Compound & Space group & Case & Theory & Remark & Result \\
\hline
CaScGa & P4/nmm & - & r²SCAN & doubtful: the average over energy may be far from the value at the Fermi level itself, and can even change the other way & near-Fermi-level density of states (DOS, window half-width ≈ 0.4 eV) 0.542 states/eV per atom \\
Au₄In₂SnSb (gold indium tin antimonide) & I4/mmm & substitutional Pb on the Sn site (PbSn), 1 in every 4 substituted & HSE12 & - & near-Fermi-level density of states (DOS, window half-width ≈ 0.4 eV) 0.335 states/eV per atom \\
CuAl2-type dichromium boride & - & substitutional Ga on the B site (GaB), 1 in every 8 substituted & r2SCAN-L & - & near-Fermi-level density of states (DOS, window half-width ≈ 0.4 eV) 0.878 states/eV per atom \\
KOsOCl4 & - & sheet & rVV10 & - & near-Fermi-level density of states (DOS, window half-width ≈ 0.4 eV) 0.580 states/eV per atom; spin polarisation near the Fermi level -24.42 %; largest local magnetic moment (spin contribution) 0.446 μ_B \\
La₂FeZnC (lanthanum iron zinc carbide) & P4/mmm & substitutional Cd on the Zn site (CdZn), 1 in every 6 substituted & HSE & doubtful: the cells may be in different spin or electronic states, so their differences needn't come from the stated change & near-Fermi-level density of states (DOS, window half-width ≈ 0.4 eV) 0.556 states/eV per atom \\
Mg₂Sc₃MnS₈ (magnesium scandium manganese sulfide) & R3̄m & neutral Mg antisite on the Sc site (MgSc), simulation box of 28 atoms & r²SCAN & - & near-Fermi-level density of states (DOS, window half-width ≈ 0.4 eV) 0.125 states/eV per atom; spin polarisation near the Fermi level 94.76 %; M_tot per cell 7 μ_B; largest local magnetic moment (spin contribution) 3.648 μ_B \\
Ir₆Te₁₅Se & R3̄ & near configuration & GGA-PBEsol & - & near-Fermi-level density of states (DOS, window half-width ≈ 0.4 eV) 0.328 states/eV per atom; pair interaction energy (negative = attractive) 0.060 eV \\
Ta-Zn compound TaZn₂ & P6₃/mmc & - & GGA-PBEsol & doubtful: the average over energy may be far from the value at the Fermi level itself, and can even change the other way & near-Fermi-level density of states (DOS, window half-width ≈ 0.4 eV) 0.609 states/eV per atom \\
W3Mo & Fm-3m & neutral W vacancy (next to 8 W), 32-atom cell & GGA-PBEsol & doubtful & near-Fermi-level density of states (DOS, window half-width ≈ 0.4 eV) 0.476 states/eV per atom \\
BaZn₂AlGe (barium zinc aluminum germanide) & C2 & - & SG4 & - & near-Fermi-level density of states (DOS, window half-width ≈ 0.4 eV) 0.319 states/eV per atom \\
Sc3InO & R-3m & P substituting for O, 1 in 7 & HISS & - & near-Fermi-level density of states (DOS, window half-width ≈ 0.4 eV) 0.587 states/eV per atom \\
Pt-Sn compound Pt₂Sn₃ & P6₃/mmc & substitutional Ni on the Sn site (NiSn) (10-fold site), x_Ni = 5.56% & HSE & - & near-Fermi-level density of states (DOS, window half-width ≈ 0.4 eV) 0.296 states/eV per atom \\